Computed values

Q: What does r2SCAN give for K2Pd [I4/mmm]?
A: The crystal density is 3.14 g cm⁻³, the energy above the lowest-energy combination of other phases is 200 meV per atom, the cohesive energy is 1.76 eV/atom and the D(E_F) is 0.18 per eV per atom.